Formula, Theory, Remark, Shortest bond from adsorbate Al to surface Cu [Å], Shortest bond from adsorbate H to surface Cu [Å], Longest Al-H bond length within the adsorbate [Å]
AlH2 adsorbed on Cu(111), rev-vdW-DF2, "some starts fell apart, so it may be short-lived", 2.42, 1.62, 1.80